{"formula": "CoSn2", "case": "(100) film, about 13 Å thick", "xc": "GGA-PBEsol", "work function [eV]": 4.30}
{"formula": "Nb₆Mn₃O₁₁", "sg": "P3̄m1", "case": "neutral vacant O site (next to 2 Mn and 2 Nb), 40-atom cell", "xc": "GGA-PBEsol", "remark": "not the ground state; doubtful: the moment doesn't fit the electron count, so bands are partly filled on this k-mesh", "net spin moment of the cell [μB]": 28.88, "largest spin moment on one atom [μB]": 4.190}
{"formula": "V2Pd5", "sg": "C2/c", "case": "(110) surface, 8.7 Å film", "xc": "HSE06 hybrid DFT", "remark": "doubtful: it includes the strain energy of another functional's geometry", "surface energy [J/m²]": 1.37}
{"formula": "AgBSe₂", "case": "2D form", "xc": "HSE06 hybrid DFT", "lattice constant a [Å]": 4.580, "lattice constant b [Å]": 7.345, "height between the outermost atoms [Å]": 3.163}
{"formula": "La₃AuAl₃Si₂", "sg": "P6̄2m", "case": "(101̄0) surface, 18.7 Å film", "xc": "HISS", "remark": "doubtful: it includes the strain energy of another functional's geometry", "surface energy [J/m²]": 0.95}
{"formula": "MgHgZn2TeSe3", "sg": "Cm", "xc": "PET-OMat-S+D3(BJ) (machine-learned potential)", "volume [Å³ per atom]": 26.4}
{"formula": "MgNiSi", "sg": "P4/nmm", "case": "(100) surface, 5.8 Å film", "xc": "DFT-LDA", "work function [eV]": 4.56}
{"formula": "NiAs-type ScTe", "sg": "P63/mmc", "xc": "HSE06 hybrid DFT", "density of states within about 0.4 eV of the Fermi level [states/eV per atom]": 0.520}
{"formula": "Tl₃TeO₃F₃", "sg": "R3", "case": "substitutional In on the Tl site (next to 3 F and 3 O), 1 in 9", "xc": "SevenNet-0 (machine-learned potential)", "substitution energy [eV]": -0.28}
{"formula": "Cd3SnS4", "sg": "P4/mmm", "case": "neutral S vacancy (next to 5 Cd and 1 Sn), 32-atom cell, from the pure elements", "xc": "r2SCAN meta-GGA", "formation energy [eV]": 2.83}
{"formula": "PbBi2S4", "sg": "R-3m", "case": "sheet, 2 layers", "xc": "HSE06 hybrid DFT", "calculated smallest direct gap [eV]": 1.455}
{"formula": "Ca₂Pd₂Bi", "case": "(100)-oriented film, about 8 Å thick (on the ordered crystal's own axes)", "xc": "DFT-LDA", "work function [eV]": 3.14}